r2SCAN run on Sc₃Nb₂C₄ in C2/m finished: mean interband ε2 from 800 to 2500 nm = 21
r2SCAN run on Pt₄Cu₃ in C2/m finished: unscreened plasma energy of free electrons = 4.47 eV, least unscreened plasma energy over polarisations = 3.83 eV, plasmonic quality −ε1/ε2 at 633 nm = 0.73, sunlight absorbed by an opaque piece = 28 %, daylight through a 10 nm film = 20 %, width of hyperbolic range = 0.00 eV
r2SCAN run on Rb₂BaZn₃F₁₂ in R3̄m finished: mean Bader basin volume (Rb) = 27.2 Å³, mean Bader basin volume (Ba) = 22.2 Å³, mean Bader basin volume (Zn) = 7.6 Å³, mean Bader basin volume (F) = 14.9 Å³
r2SCAN run on Y₅O₄(SeO₃)₂Br₃ in C2/m finished: mean electron effective mass = 1.70 m_e
r2SCAN+U run on InNpO₄ in Cmmm finished: field gradient Vzz (In) = 9.87 ×10²¹ V/m², field gradient's asymmetry (In) = 0.83, quadrupole coupling size (In) = 184 MHz, highest NQR line (In) = 28.9 MHz
r2SCAN+rVV10 run on Cs₄ThSe₄ in C2/m finished: electrons per atom (filled shells, Cs 5p) = 5.9, band centre from the valence band top (filled shells, Cs 5p) = -8.35 eV, electrons per atom (filled shells, Th 6d) = 2.2, electrons per atom (filled shells, Th 5f) = 0.6, band centre from the valence band top (filled shells, Th 5f) = -0.56 eV, electrons per atom (filled shells, Se 4p) = 5.0
r2SCAN run on monoclinic technetium dioxide finished: elastic constant (C11) = 293 GPa, elastic constant (C12) = 216 GPa, elastic constant (C13) = 94.3 GPa, elastic constant (C22) = 361 GPa, elastic constant (C23) = 183 GPa, elastic constant (C33) = 312 GPa
r2SCAN run on BaTi₂F₁₀ in C2/c finished: quadrupole coupling size (Ti) = 21.6 MHz, highest NQR line (Ti) = 4.26 MHz
r2SCAN run on ScAg₈ in I4/mmm finished: field gradient Vzz (Sc) = -1.80 ×10²¹ V/m², field gradient's asymmetry (Sc) = 0.00, quadrupole coupling size (Sc) = 9.56 MHz, highest NQR line (Sc) = 2.05 MHz
r2SCAN+rVV10 shifted to the HSE06 gap run on KCaAs in P4/nmm finished: computed onset above band gap = 0.28 eV, onset of direct absorption at 10 per μm = 2.81 eV, direct absorption at 589 nm = 0.00 per μm, efficiency of an ideal solar cell 0.5 μm thick by direct absorption = 12.1 %
r2SCAN run on Ni₂Pt₅Si in Pbam finished: computed band gap with spin-orbit coupling = 0.00 eV
r2SCAN run on Ca₂La₇ in P3̄1m finished: bulk modulus = 22 GPa
HSE06 run on KUGeO₅ in C2/c finished: computed least direct gap = 3.88 eV
r2SCAN run on Li₄AlSbO₆ in C2 finished: quadrupole coupling size (Sb) = 38.3 MHz, highest NQR line (Sb) = 10.6 MHz
r2SCAN run on K2HfTeO6 in Fm-3m finished: electrons per atom (filled shells, Te 5p) = 1.2, band centre from the valence band top (filled shells, Te 5p) = -5.60 eV, electrons per atom (filled shells, O 2p) = 5.1, band centre from the valence band top (filled shells, O 2p) = -2.23 eV
r2SCAN run on Sc4Ni2PdZn in R-3m finished: interband ε2 (3 eV) = 9.4, interband ε2 (5 eV) = 8.9
r2SCAN run on YInGe₂ in P4/mmm finished: field gradient Vzz (Y) = -1.98 ×10²¹ V/m², field gradient's asymmetry (Y) = 0.00, field gradient Vzz (In) = 7.83 ×10²¹ V/m², field gradient's asymmetry (In) = 0.00, quadrupole coupling size (In) = 146 MHz, highest NQR line (In) = 24.4 MHz
r2SCAN run on B2 YRh in Pm-3m finished: permittivity at 633 nm (ε1) = -5.1, permittivity at 633 nm (ε2) = 8.9
r2SCAN run on La₂IrPd in P2₁/m finished: interband ε2 (3 eV) = 14, interband ε2 (5 eV) = 9.2
r2SCAN+rVV10 run on C₂H₂BNF₄ in P2₁ finished: nearest neighbours (C–H) = 1.09 Å, nearest neighbours (C–N) = 1.14 Å, nearest neighbours (B–F) = 1.37 Å, nearest neighbours (C–F) = 1.38 Å
r2SCAN+U run on BaUO₃ (barium uranate(IV)) in Imma finished: nearest neighbours (U–O) = 2.26 Å, nearest neighbours (Ba–O) = 2.70 Å
r2SCAN run on LaNi₂Cu in R3̄m finished: electrons per atom (filled shells, La 5d) = 2.6, band centre from the Fermi level (filled shells, La 5d) = -2.80 eV, electrons per atom (filled shells, La 4f) = 0.3, band centre from the Fermi level (filled shells, La 4f) = -1.97 eV, electrons per atom (filled shells, Ni 3d) = 8.9, band centre from the Fermi level (filled shells, Ni 3d) = -1.77 eV
r2SCAN+rVV10 run on CsRbAs2S4 in C2 finished: mean Bader charge (Cs) = 0.82 e, mean Bader charge (Rb) = 0.84 e, mean Bader charge (As) = 0.83 e, mean Bader charge (S) = -0.83 e
r2SCAN+rVV10 run on C₁₆H₃₆Ag₂N₄O₅ in C2 finished: mean Bader basin volume (Ag) = 22.8 Å³, mean Bader basin volume (C) = 7.8 Å³, mean Bader basin volume (O) = 17.2 Å³, mean Bader basin volume (N) = 12.9 Å³, mean Bader basin volume (H) = 5.9 Å³
r2SCAN+U+rVV10 run on Fe₂O(CO₃)₂ in C2/c finished: formation energy = -1.5 eV/atom
r2SCAN run on ScMgCu₄Sn₂ in P4/mmm finished: formation energy = -0.2 eV/atom
r2SCAN run on Ta₃WIr₄ in Pmmm finished: elastic constant (C11) = 541 GPa, elastic constant (C12) = 213 GPa, elastic constant (C13) = 204 GPa, elastic constant (C22) = 417 GPa, elastic constant (C23) = 279 GPa, elastic constant (C33) = 421 GPa
r2SCAN+rVV10 run on C₄H₈N₂O₆U in C2/c finished: elastic constant (C44) = 12.8 GPa, elastic constant (C55) = 20.2 GPa, elastic constant (C66) = 5.7 GPa, elastic constant (C15) = -3.1 GPa, elastic constant (C25) = -5.9 GPa, elastic constant (C35) = -11.8 GPa
r2SCAN run on Ag₃Zn₇ in C2/m finished: width of hyperbolic range = 0.00 eV, mean interband ε2 from 800 to 2500 nm = 25
r2SCAN run on Eu4PdPt3 in Pmm2 finished: net magnetic moment = 3.4 μB/atom
r2SCAN run on Sc₄IrCu₂In in R3̄m finished: computed band gap = 0.0 eV
r2SCAN run on SrAu₂InGa in P4/nmm finished: mean Bader basin volume (Sr) = 20.0 Å³, mean Bader basin volume (Au) = 28.4 Å³, mean Bader basin volume (In) = 22.1 Å³, mean Bader basin volume (Ga) = 17.8 Å³